Simulation summary

At the r²SCAN+rVV10 level, Ag4Ga2Sr (space group I4/mmm) shows a bulk modulus of 76 GPa.
According to r²SCAN+rVV10, Ba3In2Sn3 (space group Cmcm) has a bulk modulus of 32 GPa.
At the r²SCAN+rVV10 level, Ge2Te3 (space group P-1) shows a bulk modulus of 13 GPa.
According to r2SCAN, Bi4Cu4W7O29(SO3) (space group P1) has a bulk modulus of 72 GPa.
At the r2SCAN level, Ag6InSr2 (space group Cmcm) shows a bulk modulus of 58 GPa.
At the r2SCAN level, okayamalite (B2Ca2O7Si) shows a bulk modulus of 155 GPa.
According to r²SCAN+U, Al4Bi2Mn13O28Si2 (space group C2/m) has a bulk modulus of 140 GPa.
According to r2SCAN, PdPrSb (space group P63/mmc) has a bulk modulus of 88 GPa.
According to r2SCAN, Al24SrTi7 (space group P4/mmm) has a bulk modulus of 102 GPa.
According to r2SCAN, Fe6Ga (space group R-3m) has a bulk modulus of 171 GPa.
At the r²SCAN+rVV10 level, TeS4O14 (space group P21/c) shows a bulk modulus of 21 GPa.
According to PBEsol, Fe5Pd7 (space group P4/mmm) has a bulk modulus of 197 GPa.